First-principles data

Calculations on V_Mo⁰ in hexagonal ordered W0.5Mo0.5SeTe (P-6m2) (-0.75% biaxial epitaxial strain on (0001) (ordered-phase indexing), 24-atom simulation cell) with rev-vdW-DF2 (remark: doubtful) yield a net spin magnetisation per cell of 0.124 μ_B and a largest local magnetic moment (spin contribution) of 0.010 μ_B.
Calculations on a sheet of PdTa2S3Se3 (Cm) (1 layer) with r²SCAN yield a density of states within about 0.2 eV of the Fermi energy of 0.133 states/eV per atom.
Calculations on Bi substituting for Nb (next to 6 S) in NbSSe (P-6m2) (1 in 8) with PBE+D3(BJ) yield a substitution energy of 4.0 eV.
With PBEsol, we obtain for V_Ta⁰ in a sheet of TaWSe4 (pure-element reservoirs, 36-atom supercell) (remark: doubtful: it includes the strain energy of another functional's geometry) a formation energy of 5.6 eV.
When bulk Sb2Se1.5Te1.5 (alloy) is measured, the optical gap is 0.09 eV (optical properties). With PBEsol, we obtain for the (110) facet of triclinic ordered Sb2Se1.5Te1.5 (P-1) (film thickness 14.0 Å) a computed band-gap energy of 0.3 eV.
Calculations on a neutral In vacancy in InGaZnO4 (R3m) (28-atom cell, from the pure elements) with PET-OMat-S (machine-learned potential) yield a formation energy of 8.1 eV.
With r²SCANh, we obtain for Rb substituting for K in α-KHF2 (I4/mcm) (1 in 8) a computed maximum bandgap in the neighbourhood of the Fermi energy of 9.015 eV and a computed energy of the lowest unoccupied state relative to the highest occupied state of 9.015 eV.
With PBE, we obtain for Te_Pt⁰ in rhombohedral PtTe (R-3m) (Pt-rich limit, 28-atom supercell) (remark: doubtful: it includes the strain energy of another functional's geometry) a formation energy of 1.8 eV.
Calculations on Li substituting for Ru in Heusler TiRu2Al (Fm-3m) (1 in 16) with PET-OMAD-S (machine-learned potential) yield a substitution energy of 1.3 eV.
With PBE, we obtain for the (100) facet of Rh2O3(II)-type alumina (film thickness 7.1 Å) a mean nearest-neighbor separation of 1.832 Å, a slab thickness between the outermost nuclei of 5.510 Å and a minimum atomic pair distance r_min of 1.780 Å.
Calculations on the (001) facet of orthorhombic chromium monoboride (film thickness 5.8 Å) with PBEsol yield a magnetic moment of 0.3 Bohr magnetons per atom.
With PBEsol, we obtain for a (010)-oriented film of FeB4 (iron tetraboride) (~8 Å thick, outermost B replaced by P) a magnetic moment of 0.1 Bohr magnetons per atom.
Calculations on Fe7Co5NiPt (Amm2) with PBE yield an average volume per atom of 12 Å3/atom.
Calculations on tetragonal ordered Cd0.5Hg0.5I2 (P-4m2) with PBE+D3(BJ) yield a formation energy from the elements of -0.7 eV/atom.
With r²SCAN+rVV10, we obtain for the (010) facet of potassium nitrate-IV (film thickness 10.6 Å) an ionization potential of 6.5 eV.
With HSE06@PBE, we obtain for a neutral Ga-on-Al antisite (site 1 of 3) in Ga2Al3Sb5 (Cm) (30-atom cell) a computed maximum bandgap in the neighbourhood of the Fermi energy of 1.105 eV and a computed energy of the lowest unoccupied state relative to the highest occupied state of 1.105 eV.
With PBEsol, we obtain for N_O (2-fold site) in kalsilite (KAlSiO4) (P63) (12.5% N doping) a net spin magnetisation per cell of 1 μ_B and a largest local magnetic moment (spin contribution) of 0.501 μ_B.
With r²SCAN+D3(BJ), we obtain for V_Ca⁰ in tr3-calcium disilicide (Si-rich limit, 48-atom supercell) (remark: doubtful: it includes the strain energy of another functional's geometry) a formation energy of 1.4 eV.
Calculations on the (001) facet of high-temperature clinoenstatite (magnesium metasilicate) (C2/c) (film thickness 4.9 Å) with PBEsol yield an EA of 2.4 eV.
Measurements on TiO2 (phase not stated) find an electron affinity of 4.1 eV (from conduction band minimum versus vacuum). Calculations on the (001) surface of TiO2(B) (C2/m) (12.7 Å film) with LAK yield an EA of 4.3 eV.
Calculations on V_F⁰ in PbFCl-type BaFBr (pure-element reservoirs, 24-atom supercell) with SevenNet-0 (machine-learned potential) yield a formation energy of 4.9 eV.
Calculations on Cd_In (next to 3 In and 11 Li) in trigonal Li5In4 (P-3m1) (substitution level 1/16) with PBEsol yield an a-axis lattice constant of 4.716 Å, a cell parameter along the c axis of 8.736 Å, a mean dopant-site bond length (CN = 14) of 3.075 Å and a per-atom volume change ΔV/V_0 of -0.279 %.
With PW91, we obtain for α′-Ag3In an avg. Fermi velocity v_F of 11.83 10⁵ m/s.
Calculations on V_N⁰ in trigonal Ti3CN2 (P-3m1) (supercell of 24 atoms) with PBE yield a mean radial shift ⟨Δr⟩ of the defect's first neighbours (negative if inward) of 0.066 Å and a maximum host-atom displacement of 0.072 Å.
In the lab, undoped AgAlO2 (orthorhombic β, Pna21) shows a band gap of 2.95 eV. Calculations on N_O in 2H-silver aluminate (substitution level 1/16) with HSE06 yield a computed maximum bandgap in the neighbourhood of the Fermi energy of 1.691 eV, a computed energy of the lowest unoccupied state relative to the highest occupied state of 0.578 eV, a net spin magnetisation per cell of 0.999 μ_B and a largest local magnetic moment (spin contribution) of 0.236 μ_B.
With r²SCAN, we obtain for the (010) surface of GdY5 (Amm2) (3.6 Å film) a magnetic moment of 1.8 Bohr magnetons per atom.
With PET-OMAD-S (machine-learned potential), we obtain for the (11-20) surface of Si2CGe (R3m) (6.6 Å film) (remark: doubtful: the cell, or its vacuum, may be too small for this result) a surface energy σ of 0.7 J/m².
Calculations on a (11-20)-oriented film of ordered In0.5Ga0.5N (thickness ≈ 8 Å, indices referred to the ordered cell, Al substituted for the outermost In) with LDA yield an ionization potential of 5.8 eV.
With PBEsol, we obtain for V_Cu⁰ in tetragonal Y2InCu (P4/mmm) (pure-element reservoirs, 32-atom supercell) a formation energy of 0.8 eV.
With AM05, we obtain for the (11-20) facet of rhombohedral ordered ZnS0.2Se0.4Te0.4 (R3m) (film thickness 4.1 Å) a computed band-gap energy of 3.1 eV.
With PBEsol, we obtain for O_N (next to 6 Zr) in trigonal HfZr2N3 (P-3m1) (8.33% O doping) a density of states within about 0.4 eV of the Fermi energy of 0.311 states/eV per atom.
Calculations on the (100) facet of tetragonal NbWCr2N2 (P4/nmm) (film thickness 9.0 Å) with r²SCAN (remark: doubtful) yield a density of states within about 0.2 eV of the Fermi energy of 0.616 states/eV per atom.